Simulation summary

low-density a-InGaZnO₄ model with ρ = 5.24 g·cm⁻³, O atom (bonded to 1 In, 1 Ga and 1 Zn at 1.82 to 2.14 Å), defect-free, quenched sample 6
functional: HSE06 on r2SCAN geometries
remark: such values missed their lab check; a learned potential made the glass
C_Q (e²qQ/h) of ¹⁷O: 5.46 MHz